DFT results

N_Si–H complex near the SiO2/Si(001) interface (model 2), 0.8 Å into the amorphous SiO2 from interface 1 / hybrid DFT (HSE06) (remark: one site in one model; shallow levels aren't counted; includes a wider rearrangement of the stack; its depth differs with its charge) / stable charge q for EV ≤ EF ≤ EC of Si: 0.00 e